TlHoTe<sub>2</sub> in R-3m, no. 166, (0001) surface plane, another cut
functional: r2SCAN+rVV10
remark: may be polar
specific surface energy: 0.72 J/m²